Computed values

According to r2SCAN+U, Cs2Fe2VO5(PO4) (C2/m) has a gain of a spin spiral over the lowest collinear order of 0.8 meV per magnetic atom, a twist of the spin spiral of 311 ° per nm, a period of the spin spiral of 12 Å and an angle from collinear of the spiral's nearest spins that turn of 90 °. According to r²SCAN, Ba3IrO6 (C2/m) has a gain of a spin spiral over the lowest collinear order of 1.5 meV per magnetic atom, a period of the spin spiral of 20 Å, an angle from collinear of the spiral's nearest spins that turn of 72 ° and a twist of the spin spiral of 177 ° per nm. According to r²SCAN, CoFe₃Te₄ (P2/m) has a gain of a spin spiral over the lowest collinear order of 0.0 meV per magnetic atom, a twist of the spin spiral of 0 ° per nm, an angle from collinear of the spiral's nearest spins that turn of 0.00 ° and a share of a twist's cost that competing couplings take away of 25 %. At the r2SCAN+U level, vanadium monoxide (Pmmn) shows a gain of a spin spiral over the lowest collinear order of 0.0 meV per magnetic atom, a twist of the spin spiral of 0 ° per nm, an angle from collinear of the spiral's nearest spins that turn of 0.00 ° and a share of a twist's cost that competing couplings take away of 15 %.